Calculated properties

DD-r2SCANH with spin-orbit coupling predicts that Ga2HgSe2 (R-3m, #166) has a calculated E_g of 2.17 eV. Boltzmann equation in r2SCAN, with Sc's mass set to 138.9 predicts that O5Sc2Ti (Cmc21, #36) (temperature: 300, mass of: Sc, mass: 138.9) has a relative coherence contribution to the lattice thermal conductivity at 300 K (BTE, r2SCAN, one element's mass changed) of 5.69 %, a relative weight of four-phonon processes in the scattering of heat-conducting phonons at 300 K after changing the mass of one atomic species (r2SCAN Boltzmann transport) of 6.1 %, a mean free path above which phonons carry half of the heat at 300 K (Boltzmann transport equation, r²SCAN, altered mass for one element) of 51.1 nm, a κ_ph,a (300 K, r2SCAN BTE, modified mass for one atomic species) of 8.72 W/m-K, a b-direction κ_ph at 300 K from the Peierls–Boltzmann equation at the r²SCAN level, with one element assigned a different atomic mass of 5.81 W/m-K and a lattice thermal conductivity along the c axis at 300 K (BTE, r2SCAN, one element's mass modified) of 8.24 W/m-K. DFT-r2SCAN gives Al2LaPd2 (P4/nmm, #129) a Drude plasma frequency calculated with r2SCAN of 4.31 eV, a r2SCAN resistivity of a square wire of width 8 nm at 300 K of 51.7 μΩ-cm, a phonon-limited resistivity at 77 K from the Ziman formula (r2SCAN) of 10.69 μΩ-cm, a Drude relaxation time at 300 K (r2SCAN) of 5.0 fs, a phonon-limited TCR at 300 K of 0.350 % per K and a ratio of the largest to the smallest principal resistivity calculated with r2SCAN of 3.02. r2SCAN+rVV10 gives Cs7I3O2 (Cmmm, #65) a ΔH_f of -1.50 eV atom⁻¹.